DFT results

When the cleavage of the Si–N bond in the silicon nitride model cluster Si(NHSiH$_{3}$)$_{3}$-NH$_{2}$ by aqueous OH⁻ in the presence of N(CH$_{3}$)$_{4}$⁺ (associative mechanism, 3 additional explicit waters, preformed etchant complex at 1 mol/L) is calculated with PBE0-D3(BJ)/SMD//B3LYP-D4 (remark: this method missed its lab check), the Gibbs energy of the product complex relative to the separated reactants (25 °C) is -57.6 kJ/mol.